Computed values

FrScTe2 (P6_3/mmc, #194) by HSE06 → mass density 5.906 g cm⁻³, avg. NN distance r_NN 3.187 Å, lattice parameter along the a axis 4.359 Å, lattice constant c 17.88 Å, ⟨d_NN⟩ (Sc site, 6-fold coordination) 2.972 Å
ordered CdPbS1.5Te0.5 (R3m, #160) by PET-OMAD-S+D3(BJ) (machine-learned potential) → formation enthalpy -0.4 eV atom⁻¹